[PBEsol on HSE06 geometries] sapphire (Al2O3), niobium dopant on an aluminum site (Nb_Al), charge -1, spin 3/2, about C3 symmetry, nucleus: Al with 6 O at 1.84 to 2.01 Å, 3.52 Å from the atom with the most spin, mean of 3 alike: quadrupole coupling eQVzz/h of ²⁷Al = -6.87 MHz, net spin on the atom (in its Voronoi cell) = 0.006 electrons
[DD-PBE0 on HSE06 geometries] wurtzite AlN (P63mc), titanium–scandium defect pair (Ti_Al–Sc_Al), charge 0, spin 1/2, about Cs symmetry, nucleus: Al with 4 N at 1.87 to 1.89 Å, 3.23 Å from the atom with the most spin, mean of 2 alike: quadrupole coupling eQVzz/h of ²⁷Al = -2.17 MHz, net spin on the atom (in its Voronoi cell) = 0.004 electrons